{"formula": "amorphous gallium zinc oxide with an atomic Ga:Zn ratio of 2:1", "case": "Ga atom (bonded to 4 O; 3.82 Å from the defect) at interstitial H (charge -1; as a hydroxyl; nearest metals Ga at 2.5 Å, Ga at 2.5 Å, Ga at 2.6 Å, Ga at 3.0 Å and Ga at 3.1 Å)", "xc": "HSE06 on r2SCAN geometries", "remark": "such values missed their lab check; a learned potential made the glass; metals trap two of the electrons; includes a lasting rearrangement of the glass", "⁷¹Ga NMR quadrupolar coupling parameter C_Q [MHz]": 20.2}
{"formula": "amorphous gallium zinc oxide with an atomic Ga:Zn ratio of 5:1", "case": "Ga atom (bonded to 4 O; 2.80 Å from the defect) at interstitial H (charge -1; as a hydroxyl; nearest metals Zn at 2.5 Å, Ga at 2.5 Å, Zn at 2.6 Å, Ga at 2.8 Å and Ga at 3.0 Å)", "xc": "HSE06 on r2SCAN geometries", "remark": "such values missed their lab check; a learned potential made the glass; metals trap two of the electrons", "⁷¹Ga NMR quadrupolar coupling parameter C_Q [MHz]": -15.9}
{"formula": "amorphous gallium zinc oxide with an atomic Ga:Zn ratio of 1:1", "case": "Ga atom (with a share of the trapped electrons; neighbours O at 1.90, 1.90 and 1.92 Å; nearest metal Zn at 2.34 Å; 1.37 Å from the defect) at an O vacancy (charge 0; the missing O was bonded to 2 Ga and 1 Zn; nearest metals Ga at 1.4 Å, Zn at 1.9 Å, Ga at 2.0 Å, Ga at 3.3 Å and Ga at 3.4 Å)", "xc": "LAK on r2SCAN geometries", "remark": "such values missed their lab check; a learned potential made the glass", "⁷¹Ga NMR quadrupolar coupling parameter C_Q [MHz]": -18.3, "quadrupolar asymmetry parameter ηQ": 0.65}
{"formula": "amorphous gallium zinc oxide with an atomic Ga:Zn ratio of 1:5", "case": "Ga atom (bonded to 4 O at 1.81 to 1.88 Å) (the higher in coupling of 2 such), undefected host, quenched structure no. 5", "xc": "DFT-r2SCAN", "remark": "such values missed their lab check; a learned potential made the glass", "⁷¹Ga NMR quadrupolar coupling parameter C_Q [MHz]": 16.3, "quadrupolar asymmetry parameter ηQ": 0.69}
{"formula": "amorphous In-Ga oxide (In:Ga = 1:5)", "case": "Ga atom (bonded to 5 O at 1.90 to 2.14 Å), defect-free, quenched sample 4", "xc": "HSE06 on r2SCAN geometries", "remark": "such values missed their lab check; a learned potential made the glass", "⁷¹Ga NMR quadrupolar coupling parameter C_Q [MHz]": 27.6}
{"formula": "amorphous indium gallium oxide with an atomic In:Ga ratio of 1:1", "case": "Ga atom (bonded to 5 O at 1.84 to 2.01 Å), undefected host, quenched structure no. 6", "xc": "HSE06 on r2SCAN geometries", "remark": "such values missed their lab check; a learned potential made the glass; the sign means little, as η is near 1", "⁷¹Ga NMR quadrupolar coupling parameter C_Q [MHz]": -14.6}
{"formula": "a-InGaZnO4 model prepared by cooling at 3 K/ps", "case": "Ga atom (bonded to 4 O at 1.82 to 1.88 Å) (the higher in coupling of 2 such), undefected host, quenched structure no. 6", "xc": "DFT-r2SCAN", "remark": "such values missed their lab check; a learned potential made the glass", "⁷¹Ga NMR quadrupolar coupling parameter C_Q [MHz]": 22.0, "quadrupolar asymmetry parameter ηQ": 0.41}
{"formula": "amorphous multicomponent oxide with In, Ga and Zn cations in a mole ratio of 1:2:1", "case": "Ga atom (bonded to 4 O at 1.78 to 1.87 Å), undefected host, quenched structure no. 6", "xc": "DFT-r2SCAN", "remark": "such values missed their lab check; a learned potential made the glass", "⁷¹Ga NMR quadrupolar coupling parameter C_Q [MHz]": 31.8, "quadrupolar asymmetry parameter ηQ": 0.69}
{"formula": "amorphous In-Ga-Zn oxide (In:Ga:Zn = 1:4:1)", "case": "Ga atom (with a share of the trapped electrons; neighbours O at 1.96, 2.04, 2.07 and 2.17 Å; nearest metal Ga at 2.87 Å; 1.81 Å from the defect) at an O vacancy holding one H (charge -1; as H on metal; the missing O was bonded to 1 In and 2 Ga; nearest metals In at 1.8 Å, Ga at 1.8 Å, Ga at 2.4 Å, Ga at 3.2 Å and Ga at 3.3 Å)", "xc": "HSE06 on r2SCAN geometries", "remark": "such values missed their lab check; a learned potential made the glass; metals trap two of the electrons, and in HSE06 such forms are almost never as stable as charge +1", "⁷¹Ga NMR quadrupolar coupling parameter C_Q [MHz]": -8.3, "quadrupolar asymmetry parameter ηQ": 0.56}
{"formula": "amorphous In-Ga oxide (In:Ga = 1:2)", "case": "Ga atom (bonded to 4 O; 3.76 Å from the defect) at interstitial H (charge -1; as H on metal; nearest metals Ga at 1.7 Å, In at 2.1 Å, Ga at 2.5 Å, Ga at 3.1 Å and Ga at 3.4 Å)", "xc": "DFT-r2SCAN", "remark": "such values missed their lab check; a learned potential made the glass; usually not the lowest form at this charge; the sign means little, as η is near 1", "⁷¹Ga NMR quadrupolar coupling parameter C_Q [MHz]": 12.0, "quadrupolar asymmetry parameter ηQ": 0.93}
{"formula": "amorphous multicomponent oxide with In, Ga and Zn cations in a mole ratio of 5:1:6", "case": "Ga atom (bonded to 4 O at 1.82 to 1.91 Å), undefected host, quenched structure no. 7", "xc": "DFT-r2SCAN", "remark": "such values missed their lab check; a learned potential made the glass", "⁷¹Ga NMR quadrupolar coupling parameter C_Q [MHz]": -16.3, "quadrupolar asymmetry parameter ηQ": 0.44}
{"formula": "amorphous Ga-Zn oxide (Ga:Zn = 1:2)", "case": "Ga atom (bonded to 4 O; 3.89 Å from the defect) at interstitial H (charge -1; as H on metal; nearest metals Ga at 1.6 Å, Zn at 2.9 Å, Zn at 3.1 Å, Ga at 3.2 Å and Zn at 3.4 Å)", "xc": "HSE06 on r2SCAN geometries", "remark": "such values missed their lab check; a learned potential made the glass; usually not the lowest form at this charge", "⁷¹Ga NMR quadrupolar coupling parameter C_Q [MHz]": 21.8}
{"formula": "amorphous-phase Ga2O3", "case": "Ga atom (bonded to 4 O; 3.76 Å from the defect) at an O vacancy (charge 0; the missing O was bonded to 3 Ga; nearest metals Ga at 1.6 Å, Ga at 1.6 Å, Ga at 2.7 Å, Ga at 3.1 Å and Ga at 3.6 Å)", "xc": "HSE06 on r2SCAN geometries", "remark": "such values missed their lab check; a learned potential made the glass", "⁷¹Ga NMR quadrupolar coupling parameter C_Q [MHz]": 22.7}
{"formula": "amorphous In-Ga-Zn oxide (In:Ga:Zn = 2:1:2)", "case": "Ga atom (bonded to 5 O; 3.19 Å from the defect) at interstitial H (charge -1; as a hydroxyl; nearest metals Ga at 2.3 Å, Ga at 2.5 Å, Ga at 2.6 Å, Zn at 2.6 Å and In at 2.6 Å)", "xc": "DFT-r2SCAN", "remark": "such values missed their lab check; a learned potential made the glass; metals trap two of the electrons, and in HSE06 such forms are almost never as stable as charge +1; includes a lasting rearrangement of the glass", "⁷¹Ga NMR quadrupolar coupling parameter C_Q [MHz]": -16.2, "quadrupolar asymmetry parameter ηQ": 0.59}
{"formula": "amorphous multicomponent oxide with In, Ga and Zn cations in a mole ratio of 2:3:1", "case": "Ga atom (bonded to 4 O; 2.28 Å from the defect) at an O vacancy holding one H (charge -1; as H on metal; the missing O was bonded to 2 In and 1 Ga; nearest metals In at 1.6 Å, Ga at 2.4 Å, In at 2.4 Å, Ga at 2.8 Å and Zn at 3.1 Å)", "xc": "DFT-r2SCAN", "remark": "such values missed their lab check; a learned potential made the glass; metals trap two of the electrons, and in HSE06 such forms are almost never as stable as charge +1; the sign means little, as η is near 1", "⁷¹Ga NMR quadrupolar coupling parameter C_Q [MHz]": -11.1, "quadrupolar asymmetry parameter ηQ": 0.94}
{"formula": "amorphous multicomponent oxide with In, Ga and Zn cations in a mole ratio of 1:3:2", "case": "Ga atom (bonded to 4 O; 3.41 Å from the defect) at an O vacancy with one H 2.5 Å away (charge -1; as H on metal; the missing O was bonded to 2 In, 1 Ga and 1 Zn; the metals nearest to the vacant site are In at 1.8 Å, In at 1.9 Å, Ga at 2.3 Å, Zn at 2.5 Å and Zn at 3.7 Å)", "xc": "DFT-r2SCAN", "remark": "such values missed their lab check; a learned potential made the glass; metals trap two of the electrons, and in HSE06 such forms are almost never as stable as charge +1", "⁷¹Ga NMR quadrupolar coupling parameter C_Q [MHz]": 13.8, "quadrupolar asymmetry parameter ηQ": 0.78}
{"formula": "amorphous multicomponent oxide with In, Ga and Zn cations in a mole ratio of 3:2:1", "case": "Ga atom (bonded to 5 O; 3.81 Å from the defect) at an O vacancy holding two H (charge 0; as two H on metals; the missing O was bonded to 2 In and 1 Ga; nearest metals Ga at 2.0 Å, In at 2.0 Å, In at 2.2 Å, Ga at 3.2 Å and Ga at 3.4 Å)", "xc": "LAK on r2SCAN geometries", "remark": "such values missed their lab check; a learned potential made the glass", "⁷¹Ga NMR quadrupolar coupling parameter C_Q [MHz]": 18.0}
{"formula": "amorphous multicomponent oxide with In, Ga and Zn cations in a mole ratio of 1:1:2", "case": "Ga atom (bonded to 4 O; 3.04 Å from the defect) at interstitial H (charge -1; as a hydroxyl; nearest metals Zn at 2.4 Å, Zn at 2.5 Å, Zn at 2.5 Å, Ga at 2.5 Å and Zn at 2.9 Å)", "xc": "DFT-r2SCAN", "remark": "such values missed their lab check; a learned potential made the glass; it may ionize in a larger cell; metals trap two of the electrons, and in HSE06 such forms are almost never as stable as charge +1", "⁷¹Ga NMR quadrupolar coupling parameter C_Q [MHz]": 9.9, "quadrupolar asymmetry parameter ηQ": 0.63}
{"formula": "amorphous multicomponent oxide with In, Ga and Zn cations in a mole ratio of 2:1:3", "case": "Ga atom (bonded to 4 O; 2.98 Å from the defect) at interstitial H (charge -1; as H on metal; nearest metals Zn at 1.7 Å, Ga at 1.8 Å, In at 2.6 Å, Ga at 3.0 Å and Zn at 3.0 Å)", "xc": "LAK on r2SCAN geometries", "remark": "such values missed their lab check; a learned potential made the glass; usually not the lowest form at this charge", "⁷¹Ga NMR quadrupolar coupling parameter C_Q [MHz]": 14.0}
{"formula": "amorphous multicomponent oxide with In, Ga and Zn cations in a mole ratio of 1:3:6", "case": "Ga atom (bonded to 4 O; to 5 O without the defect; 3.86 Å from the defect) at an O vacancy (charge +2; the missing O was bonded to 2 Ga and 1 Zn; nearest metals Ga at 1.6 Å, Ga at 2.0 Å, Zn at 2.4 Å, Ga at 3.3 Å and Zn at 3.3 Å)", "xc": "HSE06 on r2SCAN geometries", "remark": "such values missed their lab check; a learned potential made the glass; includes a lasting rearrangement of the glass", "⁷¹Ga NMR quadrupolar coupling parameter C_Q [MHz]": -19.5}
{"formula": "amorphous In-Ga-Zn oxide (In:Ga:Zn = 1:1:4)", "case": "Ga atom (bonded to 4 O at 1.79 to 1.94 Å), defect-free, quenched sample 6", "xc": "DFT-r2SCAN", "remark": "such values missed their lab check; a learned potential made the glass", "⁷¹Ga NMR quadrupolar coupling parameter C_Q [MHz]": -28.9, "quadrupolar asymmetry parameter ηQ": 0.49}
{"formula": "amorphous indium gallium oxide with an atomic In:Ga ratio of 2:1", "case": "Ga atom (bonded to 4 O; to 5 O without the defect; 2.46 Å from the defect) at an O vacancy holding one H (charge +1; as H on metal; the missing O was bonded to 1 In and 2 Ga; nearest metals Ga at 1.9 Å, Ga at 2.5 Å, In at 2.6 Å, In at 2.9 Å and Ga at 3.6 Å)", "xc": "DFT-r2SCAN", "remark": "such values missed their lab check; a learned potential made the glass", "⁷¹Ga NMR quadrupolar coupling parameter C_Q [MHz]": 13.6, "quadrupolar asymmetry parameter ηQ": 0.66}